* RbZn2(HPO4)(PO4) (#2), 300 K: DFT-r2SCAN a-axis phonon thermal conductivity κph 1.1 W/m·K, κL,b 1.1 W/m·K, lattice thermal conductivity along the c axis 1.0 W/m·K
* MgZrWO6 (#102), 300 K: DFT-r2SCAN frequency at 50% cumulative lattice thermal conductivity 75 cm^-1, frequency at 90% cumulative lattice thermal conductivity 239 cm^-1
* Ti3NiIr2ZnAl2 (#38): DFT-r2SCAN zz component of the Ir electric-field-gradient tensor in its principal axis system 17.8 ×10²¹ V/m², asymmetry parameter of the electric field gradient at Ir 0.17
* Li2CrZrS4 (#10): r2SCAN+SOC mL(Cr) with the spin axis along [1 0 0.62] -0.021 μB, mL(Zr) with the spin axis along [1 0 0.62] -0.003 μB
* Pb9TiO11 (#75): r2SCAN+SOC intrinsic carrier concentration at 900 K 1e+15 cm^-3
* MoMn4Ru (#216): r2SCAN+SOC orbital contribution to the Mn magnetic moment with spins oriented along the a axis 0.022 μB, Mn orbital moment for magnetization along the b axis 0.017 μB
* La3RuAu (Pnma), 197Au Mössbauer spectrum: DFT-r2SCAN Mössbauer quadrupole splitting of gold -2.50 mm/s, zz component of the Au electric-field-gradient tensor in its principal axis system -22.5 ×10²¹ V/m², asymmetry parameter of the electric field gradient at Au 0.53
* Sr5PtAu (#11), Au-197 Mossbauer data: DFT-r2SCAN Mössbauer quadrupole splitting of gold -1.08 mm/s, zz component of the Au electric-field-gradient tensor in its principal axis system -10.2 ×10²¹ V/m², asymmetry parameter of the electric field gradient at Au 0.00
* CuBSe2 (C2/m), at 300 K: DFT-r2SCAN median τ of heat-carrying phonons along the direction of lowest κ 4.5 ps
* Sc3IrO (#167): DFT-r2SCAN zz component of the Ir electric-field-gradient tensor in its principal axis system -30.9 ×10²¹ V/m², asymmetry parameter of the electric field gradient at Ir 0.00
* α-W(110)/tetragonal Pb2ZrTiO6(110) [perovskite (100)] contact: r2SCAN+rVV10 with HSE06 band edges (remark: this method failed a lab check: a barrier's change between two metals on one substrate) Schottky barrier Φn 0.10 eV
* RbBaFeH6 (#216): DFT-r2SCAN average Rb Bader charge 0.78 e, average Ba Bader charge 1.52 e, average Fe Bader charge 0.70 e, average H Bader charge -0.50 e
* LaHfTaO6 (#163), n-type carriers: HSE06+SOC absolute Seebeck coefficient S(T = 600 K) at doping level N = 1e+18 cm⁻³ -802 μV/K, absolute Seebeck coefficient S(T = 600 K) at doping level N = 1e+19 cm⁻³ -604 μV/K, absolute Seebeck coefficient S(T = 600 K) at doping level N = 1e+20 cm⁻³ -406 μV/K, absolute Seebeck coefficient S(T = 600 K) at doping level N = 1e+21 cm⁻³ -210 μV/K
* rhombohedral perovskite LaAlO3, Al-site vacancy: DFT-HSE06 (remark: shallow levels aren't counted) lowest charge at which the defect is stable -3 e
* NiAu2Te2 (#72): DFT-r2SCAN Au NQCC (absolute value) 122 MHz, Au NQR frequency ν_NQR (highest line) 62.2 MHz, asymmetry parameter of the electric field gradient at Te 0.14
* TmCoSn (#62): DFT-r2SCAN Weiss temperature neglecting the 4f magnetic moments -100 K
* CoMnV4O12 (#1): r2SCAN+U root-mean-square displacement of cobalt atoms along a at 298 K 0.092 Å, root-mean-square displacement of cobalt atoms along b at 298 K 0.088 Å, 298 K rms displacement ⟨u_c²⟩^(1/2) of cobalt atoms 0.087 Å, root-mean-square displacement of manganese atoms along a at 298 K 0.097 Å, root-mean-square displacement of manganese atoms along b at 298 K 0.088 Å, 298 K rms displacement ⟨u_c²⟩^(1/2) of manganese atoms 0.088 Å
* ScCoSn (#63): r2SCAN+SOC orbital moment per Sc atom (M ∥ c) -0.008 μB, Sc orbital moment for magnetization along the b axis -0.008 μB
* NbVRh2 (P4/mmm): r2SCAN+SOC V orbital moment for magnetization along the b axis -0.003 μB
* PdPt2B (#62): DFT-r2SCAN zz component of the Pt electric-field-gradient tensor in its principal axis system 5.91 ×10²¹ V/m², asymmetry parameter of the electric field gradient at Pt 0.31
* GaVF4 (#15): r2SCAN+SOC mL(V) with the spin axis along [1 0 −0.05] -0.041 μB
* ZrIr3B2 (P6/mmm): DFT-r2SCAN zz component of the Ir electric-field-gradient tensor in its principal axis system 11.0 ×10²¹ V/m², asymmetry parameter of the electric field gradient at Ir 0.48
* Ba4CaAg (#123): DFT-r2SCAN plasma frequency 1.90 eV, vF,rms 3.56 ×10⁵ m/s, ρλ 50.1 ×10⁻¹⁶ Ω m², ħω_p,min 0.99 eV, maximum plasma energy ħω_p 2.22 eV, resistivity scaling figure of merit ρλ for the best axis 36.4 ×10⁻¹⁶ Ω m²
* Na2PtO3 (#70): r2SCAN+SOC undoped conductivity σ divided by scattering time τ at 900 K 6.2e-05 ×10¹⁸ per Ω m s